Formula	Space group	Functional	Result
Ca$_{2}$ZrMoO$_{6}$	P$\bar{1}$, no. 2	r²SCAN+U	electron DOS mass m$_{de}$ 2.1 m0; effective conduction band density of states (300 K) 7.6e+19 cm⁻³; energy separation to the next conduction band of the same spin 0.93 eV; effective mass of holes 5.9 m0; valence-band density-of-states effective mass 9.1 m0; effective valence band density of states (300 K) 6.9e+20 cm⁻³
C$_{14}$H$_{9}$ClN$_{2}$	P2$_{1}$, no. 4	r²SCAN+rVV10	electron DOS mass m$_{de}$ 7.9 m0; effective conduction band density of states (300 K) 5.6e+20 cm⁻³; splitting between the lowest and second-lowest conduction bands 0.02 eV; effective mass of holes 5.7 m0; valence-band density-of-states effective mass 11 m0; effective valence band density of states (300 K) 9.2e+20 cm⁻³
K$_{4}$AgZn$_{3}$F$_{12}$	Im$\bar{3}$m, no. 229	r²SCAN	electron DOS mass m$_{de}$ 9.4 m0; effective conduction band density of states (300 K) 7.2e+20 cm⁻³; energy separation to the next conduction band of the same spin 3.82 eV; effective mass of holes 1.5 m0; valence-band density-of-states effective mass 1.5 m0; effective valence band density of states (300 K) 4.4e+19 cm⁻³
Ba$_{2}$NpHfO$_{6}$	C2/m, no. 12	r²SCAN	electron DOS mass m$_{de}$ 31 m0; effective conduction band density of states (300 K) 4.4e+21 cm⁻³; energy separation to the next conduction band of the same spin 0.21 eV; effective mass of holes 13 m0; valence-band density-of-states effective mass 16 m0; effective valence band density of states (300 K) 1.6e+21 cm⁻³
ordered GeSe$_{0.5}$S$_{0.5}$	R3m, no. 160	r²SCAN+rVV10	electron DOS mass m$_{de}$ 1.2 m0; effective conduction band density of states (300 K) 3.5e+19 cm⁻³; splitting between the lowest and second-lowest conduction bands 1.12 eV; effective mass of holes 0.48 m0; valence-band density-of-states effective mass 1.4 m0; effective valence band density of states (300 K) 4.2e+19 cm⁻³
Mg2GaSbO6	R3	r²SCAN	electron DOS mass m$_{de}$ 0.36 m0; effective conduction band density of states (300 K) 5.4e+18 cm⁻³; splitting between the lowest and second-lowest conduction bands 4.39 eV; effective mass of holes 3.5 m0; valence-band density-of-states effective mass 9.4 m0; effective valence band density of states (300 K) 7.3e+20 cm⁻³
Mg3CoCl8	R-3m	r²SCAN+U+rVV10	electron DOS mass m$_{de}$ 18 m0; effective conduction band density of states (300 K) 1.9e+21 cm⁻³; energy separation to the next conduction band of the same spin 0.57 eV; effective mass of holes 2.2 m0; valence-band density-of-states effective mass 3.2 m0; effective valence band density of states (300 K) 1.4e+20 cm⁻³
K2Cu2ZrTe4	C222	r²SCAN+rVV10	electron DOS mass m$_{de}$ 0.76 m0; effective conduction band density of states (300 K) 1.7e+19 cm⁻³; splitting between the lowest and second-lowest conduction bands 0.33 eV; effective mass of holes 0.68 m0; valence-band density-of-states effective mass 0.72 m0; effective valence band density of states (300 K) 1.5e+19 cm⁻³
MnSb4O12	P1	r²SCAN+U	electron DOS mass m$_{de}$ 6.5 m0; effective conduction band density of states (300 K) 4.1e+20 cm⁻³; energy separation to the next conduction band of the same spin 0.07 eV; effective mass of holes 7.8 m0; valence-band density-of-states effective mass 9.2 m0; effective valence band density of states (300 K) 7e+20 cm⁻³
Cs3Ca2PuCl9	P-3m1	r²SCAN+rVV10	electron DOS mass m$_{de}$ 1.6 m0; effective conduction band density of states (300 K) 5e+19 cm⁻³; energy separation to the next conduction band of the same spin 0.00 eV; valence-band density-of-states effective mass 18 m0; effective valence band density of states (300 K) 1.9e+21 cm⁻³; spacing between the uppermost valence band and the next one of like spin 0.00 eV
Sr2OClF	C2/m	r²SCAN	electron DOS mass m$_{de}$ 0.49 m0; effective conduction band density of states (300 K) 8.7e+18 cm⁻³; splitting between the lowest and second-lowest conduction bands 1.72 eV; effective mass of holes 8.4 m0; valence-band density-of-states effective mass 13 m0; effective valence band density of states (300 K) 1.1e+21 cm⁻³
RbFeBr$_{4}$	P2$_{1}$/m, no. 11	r²SCAN+U+rVV10	electron DOS mass m$_{de}$ 28 m0; effective conduction band density of states (300 K) 3.7e+21 cm⁻³; energy separation to the next conduction band of the same spin 0.00 eV; effective mass of holes 2.9 m0; valence-band density-of-states effective mass 3.0 m0; effective valence band density of states (300 K) 1.3e+20 cm⁻³